r2SCAN meta-GGA predicts that RbIn2CoF10 (Pmma) has a largest spin moment on one atom of 3.220 μB.
HSEsol gives rhombohedral MgCoTi2O6 (R3, #146) a largest spin moment on one atom of 2.701 μB.
DFT (PBEsol) gives Eu6ZnIn (P-6m2) a largest spin moment on one atom of 6.987 μB.
PBE+U gives double perovskite Gd2ZnTiO6 a largest spin moment on one atom of 6.840 μB.
r2SCAN meta-GGA gives Sr2FeTl2O6 (I4/mmm) a largest spin moment on one atom of 3.810 μB.
r2SCAN meta-GGA gives monoclinic Co2SO4F2 (C2/c, #15) a largest spin moment on one atom of 2.740 μB.
r2SCAN meta-GGA gives trigonal Na14MnNiO9 (P3, #143) a largest spin moment on one atom of 4.380 μB.
r2SCAN meta-GGA gives monoclinic MnCo2Cr2O8 (C2/m, #12) a largest spin moment on one atom of 2.920 μB.
DFT (PBEsol) gives VHfZrNbO8 (I-4) (at 3 GPa) a largest spin moment on one atom of 1.332 μB.
r2SCAN meta-GGA predicts that KMnCu2F7 (C2/m) has a largest spin moment on one atom of 4.320 μB.
PBE+U predicts that LiCaMnF6 (Cc) has a largest spin moment on one atom of 3.820 μB.
DFT-LDA gives VF2 (P42/mnm) (+1% biaxial strain in the (001) plane) a largest spin moment on one atom of 3.036 μB, an energy relative to the unstrained cell of 1.182 meV/atom and a mean in-plane stress, positive in tension of 1.609 GPa.
DFT (PBEsol) gives tetragonal WFeCu2Sb2 (P4mm, #99) (under uniaxial strain of +4.5% in the [110] direction) a largest spin moment on one atom of 1.927 μB, an energy relative to the unstrained cell of 17.58 meV/atom and a uniaxial stress, positive in tension of 7.421 GPa.
DFT (PBE) predicts that rhombohedral Li3Fe3NbO8 (R-3m, #166) has a largest spin moment on one atom of 3.866 μB.
r2SCAN meta-GGA gives hexagonal Sr3Re2FeO9 (P63mc, #186) a largest spin moment on one atom of 3.850 μB.
DFT (PBE) gives cubic SrZrFe4 (F-43m, #216) (pressure: 4 GPa) a largest spin moment on one atom of 2.224 μB.
r2SCAN meta-GGA gives orthorhombic ordered Hf0.5Ti0.5VO4 (Cmm2, #35) a largest spin moment on one atom of 1.045 μB.
HSE06 hybrid DFT predicts that rhombohedral Cr2AlNbS6 (R3, #146) has a largest spin moment on one atom of 2.896 μB.
DFT (PBEsol) predicts that tetragonal CeRuPO (P4/nmm, #129) has a largest spin moment on one atom of 0.411 μB.
PBE+U gives Ag4Cr3FeO8 (R-3m) a largest spin moment on one atom of 4.250 μB.
DFT (PBE) predicts that Ba2MnGe3 (Fddd) has a largest spin moment on one atom of 3.610 μB.
PBE+U gives monoclinic CoSO4F (C2/c, #15) a largest spin moment on one atom of 3.150 μB.
DFT (PBE) predicts that Ag2CoSnO4 (C2/m) (spins alternating (001) planes) has a largest spin moment on one atom of 2.494 μB and an energy relative to the ferromagnetic start of -12.19 meV per Co atom.
DFT (PBEsol) predicts that a sheet of CoBrCl (+0.5% biaxial strain in its plane) has a largest spin moment on one atom of 2.436 μB, an energy relative to the unstrained cell of 0.313 meV/atom and a mean in-plane stress, positive in tension of 0.272 N/m.